Calculated properties

Pt2GeSi (Pmma) by GGA-PBE => a 4.971 Å, b lattice parameter 4.976 Å, unit cell dimension c 5.059 Å, theoretical density 13.03 g/cm³, average nearest-neighbor distance ⟨dNN⟩ 2.508 Å, shortest nearest-neighbor distance 2.503 Å
ordered Ge₁.₅Si₁.₅N₄ (R3̄m), neutral antisite Si on the Ge sublattice (Si_Ge), supercell size: 28 atoms by GGA-PBE => calculated maximum gap around the Fermi energy 1.828 eV, calculated ε(lowest unoccupied) − ε(highest occupied) 1.828 eV
ordered WS₀.₅Se₁.₅ (C2/m), two-dimensional structure, 1 ML by LDA => calculated lowest direct band-gap energy E_dir 1.642 eV
Ge1 Pb1 (R3̄m), (112̄0) face, 5.1 Å thick film by LDA => calculated Eg 0.0 eV
ZrSnS4 (P2/m), sheet, 3 layers by LDA (remark: doubtful) => workfunction 6.7 eV
Hf1 O4 Sn1 (P2₁/c), (001) face, 10.8 Å thick film by GGA-PBE => valence band maximum below the vacuum level 6.7 eV
Ca1 F2, (111) slab, approximately 9 Å thick, with Br on the outermost F sites by HSE06 => calculated lowest direct band-gap energy E_dir 5.432 eV
rock-salt TiN, Bi replacing Ti (Bi_Ti), 1/16 substitution by PET-MAD-S 1.6 (machine-learned potential) => substitution energy 8.9 eV
Cs4HFI2 (Cmmm) by SCAN (remark: doubtful: it includes the strain energy of another functional's geometry) => ΔEf -1.7 eV/atom
ordered GeS₀.₂₅Se₀.₂₅Te₀.₅ (Pm), neutral Te-site vacancy (V_Te) (site 1 of 2), supercell size: 32 atoms by rVV10 => average nearest-neighbor outward relaxation at the defect site -0.563 Å, maximum host-atom displacement Δr_max 0.618 Å
Ni3 Pd3 Rb4 S8 (C2), Cr replacing Ni (Cr_Ni) (site 3 of 3), 1/6 substitution by r²SCAN => net spin magnetisation per cell 4 μB, maximum local spin moment 3.224 μB
Hf2 Ir1 Re1 (Fm3̄m), neutral antisite Ir on the Re sublattice (Ir_Re), 32-atom supercell, elemental reference states by GGA-PBEsol => formation enthalpy -0.6 eV